Computed values

With RPBE//rev-vdW-DF2, we obtain for CH3CH(CH3)NCHCH3 adsorbed on Al-terminated NiAl(100) (remark: the same calculation in rev-vdW-DF2 missed its lab check on binding energies) a ΔG of adsorption at 200 °C and a pressure of 10 Pa, harmonic adsorbate model of 0.33 eV, a ΔG of adsorption at 300 °C and a pressure of 10 Pa, harmonic adsorbate model of 0.62 eV and a ΔG of adsorption at 400 °C and a pressure of 10 Pa, harmonic adsorbate model of 0.91 eV.
With r2SCAN+rVV10//rev-vdW-DF2, we obtain for TiCpCl3 adsorbed on Si/Ti-terminated C54-TiSi2(131) (axes a < b < c) (remark: the same calculation in rev-vdW-DF2 missed its lab check on binding energies; some starts fell apart, so it may be short-lived) a ΔG of adsorption at 200 °C and a pressure of 10 Pa, harmonic adsorbate model of -1.49 eV, a ΔG of adsorption at 300 °C and a pressure of 10 Pa, harmonic adsorbate model of -1.21 eV and a ΔG of adsorption at 400 °C and a pressure of 10 Pa, harmonic adsorbate model of -0.93 eV.
Calculations on surface-bound SiI4 on (210)-oriented HfSi (silicon termination, axial lengths b < c < a) with optB88-vdW//rev-vdW-DF2 (remark: the same calculation in rev-vdW-DF2 missed its lab check on binding energies; an adsorbate has partly split; a pose with a barely broken bond is lower; some starts fell apart, so it may be short-lived) yield a ΔG of adsorption at 200 °C and a pressure of 10 Pa, harmonic adsorbate model of -2.23 eV, a ΔG of adsorption at 300 °C and a pressure of 10 Pa, harmonic adsorbate model of -1.97 eV and a ΔG of adsorption at 400 °C and a pressure of 10 Pa, harmonic adsorbate model of -1.73 eV.
With optB88-vdW//rev-vdW-DF2, we obtain for Al(CH3)2F on Pt(111) (remark: the same calculation in rev-vdW-DF2 missed its lab check on binding energies; a bond is so stretched that an adsorbate may be little more than its pieces) a ΔG of adsorption at 200 °C and a pressure of 10 Pa, harmonic adsorbate model of -0.86 eV, a ΔG of adsorption at 300 °C and a pressure of 10 Pa, harmonic adsorbate model of -0.57 eV and a ΔG of adsorption at 400 °C and a pressure of 10 Pa, harmonic adsorbate model of -0.29 eV.
Calculations on cyclo[CH(SiH3)CHCHCHCH](ads) on Ti5Si3(0001), Si/Ti-terminated with r2SCAN+rVV10//rev-vdW-DF2 (remark: the same calculation in rev-vdW-DF2 missed its lab check on binding energies; run without spin, with rev-vdW-DF2's change with spin added; the program warned about an electronic state; some starts fell apart, so it may be short-lived) yield a ΔG of adsorption at 200 °C and a pressure of 10 Pa, harmonic adsorbate model of -1.47 eV, a ΔG of adsorption at 300 °C and a pressure of 10 Pa, harmonic adsorbate model of -1.19 eV and a ΔG of adsorption at 400 °C and a pressure of 10 Pa, harmonic adsorbate model of -0.91 eV.
Calculations on NHNH on Rh(100) with r2SCAN+rVV10//rev-vdW-DF2 (remark: the same calculation in rev-vdW-DF2 missed its lab check on binding energies) yield a ΔG of adsorption at 200 °C and a pressure of 10 Pa, harmonic adsorbate model of -2.11 eV, a ΔG of adsorption at 300 °C and a pressure of 10 Pa, harmonic adsorbate model of -1.84 eV and a ΔG of adsorption at 400 °C and a pressure of 10 Pa, harmonic adsorbate model of -1.57 eV.
With optB88-vdW//rev-vdW-DF2, we obtain for ZrCp2Cl2 adsorbed on Si-terminated ZrSi2(021) (axes c < a < b) (remark: the same calculation in rev-vdW-DF2 missed its lab check on binding energies) a ΔG of adsorption at 200 °C and a pressure of 10 Pa, harmonic adsorbate model of 0.22 eV, a ΔG of adsorption at 300 °C and a pressure of 10 Pa, harmonic adsorbate model of 0.50 eV and a ΔG of adsorption at 400 °C and a pressure of 10 Pa, harmonic adsorbate model of 0.78 eV.
With optB88-vdW//rev-vdW-DF2, we obtain for cyclo[C(CH2CH3)(SiI3)CHCHCHCH] adsorbed on Co/Si-terminated CoSi2(110) (remark: the same calculation in rev-vdW-DF2 missed its lab check on binding energies) a ΔG of adsorption at 200 °C and a pressure of 10 Pa, harmonic adsorbate model of 0.13 eV, a ΔG of adsorption at 300 °C and a pressure of 10 Pa, harmonic adsorbate model of 0.43 eV and a ΔG of adsorption at 400 °C and a pressure of 10 Pa, harmonic adsorbate model of 0.72 eV.
Calculations on Al(CH2CHCH2)I2/Ni2Al3(10-11) (Al-terminated) with RPBE//rev-vdW-DF2 (remark: the same calculation in rev-vdW-DF2 missed its lab check on binding energies) yield a ΔG of adsorption at 200 °C and a pressure of 10 Pa, harmonic adsorbate model of -0.46 eV, a ΔG of adsorption at 300 °C and a pressure of 10 Pa, harmonic adsorbate model of -0.14 eV and a ΔG of adsorption at 400 °C and a pressure of 10 Pa, harmonic adsorbate model of 0.17 eV.
With optB88-vdW//rev-vdW-DF2, we obtain for CH3C(CH2)NCH2 adsorbed on Ni/Si-terminated NiSi(010) (axes b < a < c) (remark: the same calculation in rev-vdW-DF2 missed its lab check on binding energies) a ΔG of adsorption at 200 °C and a pressure of 10 Pa, harmonic adsorbate model of -1.92 eV, a ΔG of adsorption at 300 °C and a pressure of 10 Pa, harmonic adsorbate model of -1.62 eV and a ΔG of adsorption at 400 °C and a pressure of 10 Pa, harmonic adsorbate model of -1.31 eV.
Calculations on Al(CH3CH(CH2)CH3)3 adsorbed on Al/Cu-terminated θ-CuAl2(101) with rev-vdW-DF2 (remark: this method missed its lab check on binding energies; some starts fell apart, so it may be short-lived) yield a ΔG of adsorption at 200 °C and a pressure of 10 Pa, harmonic adsorbate model of 0.24 eV, a ΔG of adsorption at 300 °C and a pressure of 10 Pa, harmonic adsorbate model of 0.52 eV and a ΔG of adsorption at 400 °C and a pressure of 10 Pa, harmonic adsorbate model of 0.80 eV.